Computed values

| Crystal | System | Functional | Remark | Kinetic energy of the atoms that stay (at the run's end, after 468 fs) [eV] | Gain in potential energy (at the run's end, after 468 fs) [eV] | Energy carried off by the damping that stands for the surrounding solid (at the run's end, after 468 fs) [eV] |
|---|---|---|---|---|---|---|
| Si(111), with one H on each top Si atom, after 7.8 exchanges per nm² of H for Br | one impact of a neutral 25 eV Ar atom, incident along the normal, aimed at a point 0.1 Å from the highest Si atom, on a line that passes 0.10 Å from Br 2.2 Å above the top and 0.10 Å from Si at the top, slab at 0 K | r²SCAN molecular dynamics | one trajectory, not a mean | 2.52 | 9.21 | 8.61 |